Calculated properties

Ag5In (Amm2) was studied in r2SCAN, where its number of electrons in occupied 4d states per Ag atom equals 9.9, its occupied Ag 4d band centre relative to EF equals -4.93 eV, its number of electrons in occupied 5s states per In atom equals 1.3, its occupied In 5s band centre relative to EF equals -6.08 eV, its number of electrons in occupied 5p states per In atom equals 2.6 and its occupied In 5p band centre relative to EF equals -3.50 eV.
orthorhombic yttrium metaborate (Pca2_1) was studied in r2SCAN, where its number of electrons in occupied 4d states per Y atom equals 1.1, its band center ε_4d − E_VBM of occupied Y states equals -2.68 eV, its number of electrons in occupied 2p states per B atom equals 1.1, its band center ε_2p − E_VBM of occupied B states equals -5.67 eV, its number of electrons in occupied 2p states per O atom equals 4.9 and its band center ε_2p − E_VBM of occupied O states equals -3.16 eV.